Calculated properties

- aminated monoclinic HfO2(001), with 3.8 bridging NH2 and 3.8 bridging OH per nm², then modified (added HCl: 5.7 per nm²), recoil ejection of NH4 from the surface, kick along the outward normal to the group NH4 as a whole, which has no covalent bonds to the surface and whose N lies 0.54 Å below the highest atom, 1.06 nm² cell at 0 K, one trajectory after a recoil of 1.122 eV: r2SCAN molecular dynamics (remark: may be off, as the trajectory didn't conserve energy well) rise in potential energy 175.3 fs into the simulation 0.87 eV
- a-Si3N4 with 4.3 NH2/nm² and 4.3 NH/nm², etch step (*N)3Si(NH2) + HCl(g) → (*N)3SiCl + NH3(g) (HCl replacing NH2), at the Si that starts bonded to N at 1.73, N at 1.73, N at 1.79 and N at 1.79 Å, whose 1.73 Å bond breaks, 1.16 nm² cell: r2SCAN+rVV10 (remark: this method missed its lab check on barriers; a higher saddle may lie on the way; a proton is already shared or passed in the adsorbed state; its edge-sharing tetrahedra may be unusually reactive; one patch of a glass that a learned potential made; one site of one small amorphous model; the saddle covers only a later part of the step; the surface is metastable, as it has a lower form) intrinsic activation barrier (referenced to the adsorbed reactants) 1.23 eV
- elementary step *H2O2 → 2 *OH on Rh(111) in the presence of 3.0 preadsorbed CH2CHCH2 species per nm², 1.01 nm² cell: harmonic transition-state theory on optB88-vdW//rev-vdW-DF2 (remark: the same calculation in rev-vdW-DF2 missed its lab check on clean surfaces' barriers; any barrier to entering the layer is left out) log10 of the reactive uptake coefficient at 300 °C, excluding site blocking by the layer 0.0
- BPSG (Si28B6P4O75 model, Si:B:P = 14:3:2), reaction Si-O + HCl → Si-Cl + H-O of one molecule with one Si-O bond, at one 1.6 Å bond picked as typical, with the attacked Si bonded to 4 O, and the leaving O to 2 Si at an angle of 138° to the bond, in the product: r2SCAN+rVV10 (remark: the glass is a bond-switching model; the attacked bond doesn't fully break) Si–O distance (attacked atom to leaving atom) 1.81 Å, Si(attacked)–Cl(molecule) distance 2.19 Å, internuclear distance r from the transferred H to the Cl of the attacking molecule 2.45 Å, interatomic distance between the departing O and the migrating H 1.08 Å
- gas-phase protolysis TaH3Cp2 + CH3OH → TaH2(CH3O)Cp2 + H2: PBE0-D3(BJ)//ωB97X-D3(BJ) (remark: the same calculation in ωB97M-V missed its lab check on activation energies) ΔH‡ (298 K, singlet path, vs. separated reactants) 124.9 kJ/mol
- reaction SiH3Cl* → SiH2Cl* + H* on Ru/Si-terminated CsCl-type RuSi(110) with 3.1 PF3 per nm² preadsorbed, 0.97 nm² cell: harmonic transition-state theory on r2SCAN+rVV10//rev-vdW-DF2 (remark: the same calculation in rev-vdW-DF2 missed its lab check on clean surfaces' barriers; it may split as it lands) 200 °C forward rate constant, log10(k/s⁻¹) 11.0, 300 °C forward rate constant, log10(k/s⁻¹) 11.4, 400 °C forward rate constant, log10(k/s⁻¹) 11.7
- sodium adatom on palladium (100): RPBE (remark: the same calculation in r2SCAN+rVV10 missed its lab check on barriers; the slab's magnetism may be an artefact) E_d (hopping, easiest direction) 0.147 eV
- amorphous In-Ga-Zn oxide (In:Ga:Zn = 1:2:1), Ga atom (neighbours O at 1.83, 1.84, 1.87 and 1.92 Å; nearest metal In at 3.09 Å; 3.19 Å from the defect) at an O vacancy (charge +2; the missing O was bonded to 1 In, 2 Ga and 1 Zn; nearest metals In at 2.2 Å, Ga at 2.3 Å, Ga at 2.3 Å, Zn at 2.4 Å and Ga at 3.2 Å): HSE06 ΔSCF on r2SCAN geometries (remark: not checked against measurements; a learned potential made the glass; includes a lasting rearrangement of the glass; without the cell's charged background, about 0.2 eV higher per unit of positive charge) Ga 2p core-level shift (CLS) from the mean Ga binding energy in the pristine film 0.66 eV